Simulation summary

[r2SCAN+rVV10] orthorhombic MgSb2 [Immm, #71], (101) surface: electron work function = 4.0 eV
[Boltzmann equation in r2SCAN] trigonal Na2CaTi3W3FeCo5As9 [P31m, #157], temperature: 300: average lattice thermal conductivity at 300 K from the Boltzmann transport equation with r2SCAN = 7.20 W/(m·K), lattice thermal conductivity along the least conductive direction at 300 K (r2SCAN) = 2.13 W/(m·K), κ_L,max/κ_L,min (r2SCAN, 300 K) = 4.6, mean relative phonon linewidth at 300 K (r2SCAN) = 0.7 %, wave-like tunneling fraction of the lattice thermal conductivity at 300 K from the Boltzmann transport equation with r2SCAN = 8.31 %